DFT results

Crystal	Case	Functional	Remark	Harmonic wavenumber of the band's lowest mode [cm-1]	Harmonic wavenumber of the band's highest mode [cm-1]	Harmonic wavenumber (as seen by a field normal to the surface) [cm-1]	Harmonic wavenumber (as seen by a field parallel to the surface) [cm-1]
α-cristobalite SiO₂(101) with a single-silanol density of 4.9 nm⁻²	band of the rock of CH3 bonded to Al (mixed with the motion of the slab's own bonds; 3 modes per cell) at the reacting site after the step O-SiMe3* + AlMe3 → O-AlMe2* + SiMe4 (earlier: SiMe3(NMe2) binds at O-H and loses NMe2 as HNMe2), in-plane cell area of 1.6 nm²	r2SCAN+rVV10	such values missed their lab check in r2SCAN+rVV10; the product may have lower forms; less sure, as it couples to atoms that were held	587	631	610	619